Computed values

formula  space group  functional  enthalpy of formation [eV per atom]
cubic Pb2NbZrO6  Fm-3m  MACE-MPA-0 (machine-learned potential)  -2.31